Simulation summary

wurtzite AlN (P63mc), Ga on Al's site next to interstitial N, charge +1, spin 1, about Cs symmetry, nucleus: N with 3 Al at 1.87 to 1.91 Å and 1 Ga at 1.89 Å, 2.85 Å from the atom with the most spin, mean of 2 alike
functional: hybrid DFT (HSE06)
¹⁴N principal hyperfine coupling constant (smallest in magnitude): 1.98 MHz
¹⁴N HFC principal value A$_{ii}$ (second largest in magnitude): 2.01 MHz
¹⁴N hyperfine A-tensor eigenvalue with the largest absolute value: 4.80 MHz
core polarisation term of the ¹⁴N isotropic HFCC: -0.77 MHz